* SrLaMnSbO6 [Pc]: r2SCAN+U number of 5s electrons per antimony atom in filled states 0.7, occupied Sb 5s band center relative to the valence band maximum -8.91 eV, number of 5p electrons per antimony atom in filled states 1.0, occupied Sb 5p band center relative to the valence band maximum -5.71 eV, number of 2p electrons per oxygen atom in filled states 5.1, occupied O 2p band center relative to the valence band maximum -3.30 eV
* Sc4RhIn12 [Im-3m, no. 229]: r²SCAN number of 5p electrons per indium atom in filled states 2.1, normalized first moment of the occupied In 5p projected density of states about E_F -3.38 eV
* La6AgSi2 [Immm, no. 71]: r²SCAN number of 3p electrons per silicon atom in filled states 2.9, normalized first moment of the occupied Si 3p projected density of states about E_F -2.02 eV
* Ba2RhPd3As4 [P-4m2]: r²SCAN number of 5p electrons per barium atom in filled states 6.0, normalized first moment of the occupied Ba 5p projected density of states about E_F -13.31 eV, number of 4d electrons per rhodium atom in filled states 8.5, normalized first moment of the occupied Rh 4d projected density of states about E_F -2.32 eV, number of 4d electrons per palladium atom in filled states 9.3, normalized first moment of the occupied Pd 4d projected density of states about E_F -3.36 eV
* La6Sn3N2 [I4/mmm]: r²SCAN number of 5p electrons per tin atom in filled states 3.1, normalized first moment of the occupied Sn 5p projected density of states about E_F -1.16 eV, number of 2p electrons per nitrogen atom in filled states 3.9, normalized first moment of the occupied N 2p projected density of states about E_F -2.81 eV
* Ba2RhCuZn6 [Fm-3m]: r²SCAN number of 3d electrons per zinc atom in filled states 10, normalized first moment of the occupied Zn 3d projected density of states about E_F -7.37 eV
* ThVN3 [P1, no. 1]: r²SCAN number of 2p electrons per nitrogen atom in filled states 3.9, occupied N 2p band center relative to the valence band maximum -2.67 eV
* C4H12I3O2S2Tl [C2/c, no. 15]: r2SCAN+rVV10 number of 6s electrons per thallium atom in filled states 1.2, occupied Tl 6s band center relative to the valence band maximum -5.71 eV, number of 6p electrons per thallium atom in filled states 1.3, occupied Tl 6p band center relative to the valence band maximum -4.53 eV, number of 1s electrons per hydrogen atom in filled states 0.6, occupied H 1s band center relative to the valence band maximum -5.13 eV